r2SCAN meta-GGA predicts that P substituting for Ru at the Σ5 (310)[001] symmetric tilt grain boundary in CsCl-type RuAl (substituting for Ru 0.5 Å from the boundary plane, one solute atom per 0.84 nm²) (remark: not checked against measurements) has a segregation energy E_seg (zero: solute substituting in bulk RuAl, negative: bound) of -0.46 eV.
GGA-PBEsol gives an atom of copper replacing ruthenium at the coincidence interface joining the (110) face of RuAl to the (0001) face of titanium (solute coverage 1 atom per 1.26 nm², 10:18 coincidence cell, 5.3° rotation, Ti strained -2.2% and -4.2%) (remark: not checked against measurements; an idealized interface, with no sites tried inside the Ti) an E_seg at the most stable segregation site, relative to a substitutional site in bulk RuAl (negative if bound) of 0.06 eV.
r2SCAN meta-GGA predicts that substitutional Ni on Al sites at the RuAl(110)/3C-SiC(111) interface (Si-terminated SiC) (solute occupying the most compressed Al site, one per 1.64 nm², surface cells matched 13:20, rotated by 16.1°, SiC strained 0.8% and -1.3%) (remark: not checked against measurements; an idealized interface, with no sites tried inside the SiC) has a segregation energy E_seg (zero: solute substituting in bulk RuAl, negative: bound) of -0.04 eV.
r2SCAN meta-GGA gives P substituting for Ru at the coincidence interface of RuAl(110) with Ta-terminated WC-type TaN(0001) (solute occupying the most compressed Ru site, one per 1.51 nm², surface cells matched 6:10, rotated by 24.7°, TaN strained 1.6% and -0.5%) (remark: not checked against measurements; an idealized interface, with no sites tried inside the TaN; a lower, rearranged form isn't counted) a segregation energy E_seg (zero: solute substituting in bulk RuAl, negative: bound) of 0.27 eV.